DFT results

According to PET-OMat-S (machine-learned potential), Hg6SeS2Te3 [P31m] has a heat of formation of -0.13 eV/atom. According to revTPSS, L11 NiCu (remark: doubtful: it includes the strain energy of another functional's geometry) has a heat of formation of 0.02 eV/atom. According to MACE-MPA-0 (machine-learned potential), MnFeNi intermetallic [I4mm] has a heat of formation of 0.02 eV/atom. According to PBEsol, Cs2NaInI6 [P4/mmm] has a heat of formation of -1.21 eV/atom. According to PBE+U, Li2Ni3AlO6 [C2] has a heat of formation of -1.94 eV/atom. Experiment gives FePO4 (P3121) a formation enthalpy of -1267 kJ/mol (α, 298 K). According to PBEsol, alpha-quartz-type FePO4 [P3121] (remark: not the ground state) has a heat of formation of -1.87 eV/atom. According to PBE, BaAl2TiO6 [R32] (remark: doubtful: it includes the strain energy of another functional's geometry) has a heat of formation of -2.61 eV/atom. At the PET-OMat-S (machine-learned potential) level, a sheet of TaMoTe4 shows a heat of formation of -0.31 eV/atom. At the MACE-MPA-0+D3(BJ) (machine-learned potential) level, Sr2ZrTiO6 [Amm2] shows a heat of formation of -3.40 eV/atom. Measurements on BaZrO3 (Pm-3m) find a formation enthalpy of -423.2 kcal/mol (298 K). At the PBE level, cubic barium zirconate [Pm3̄m] shows a heat of formation of -3.29 eV/atom. At the MACE-MPA-0 (machine-learned potential) level, ZnCdSSe [P3m1] shows a heat of formation of -0.66 eV/atom. According to SCAN, Ti₂Sc₃N₃O₄ [I4̄m2] (remark: doubtful: it includes the strain energy of another functional's geometry) has a heat of formation of -2.50 eV/atom.